Simulation summary

1. SrCa4S5 (C2/m), (100) surface plane, 5.8 Å film: DFT (LDA) (remark: doubtful: it includes the strain energy of another functional's geometry) surface energy per unit area 1.4 J m⁻²
2. In2SnBr2I2 (C2/m), (110) surface plane, 12.4 Å film: DFT (r2SCAN) surface energy per unit area 0.1 J m⁻²
3. Pt4CuGa (C2/m), (100) surface plane, 16.5 Å film: optPBE-vdW (remark: doubtful: it includes the strain energy of another functional's geometry) surface energy per unit area 1.7 J m⁻²
4. GaO (Immm), (010) surface plane, 6.0 Å film: DFT-PBEsol surface energy per unit area 0.6 J m⁻²
5. NaCl-type TmAs, (110) surface plane, 6.1 Å film: DFT (r2SCAN) surface energy per unit area 1.1 J m⁻²
6. V3Mo2Rh (P4/mmm), (110) surface plane, 8.6 Å film: r2SCAN+SOC (remark: doubtful: it includes the strain energy of another functional's geometry) surface energy per unit area 2.7 J m⁻²
7. MgHfSn2 (R-3m), (10-10) surface plane, 4.8 Å film: DFT-PBEsol surface energy per unit area 0.9 J m⁻²
8. NiSbO2 (C2221), (010) surface, 8.4 Å film: DFT-PBEsol surface energy per unit area 1.2 J m⁻²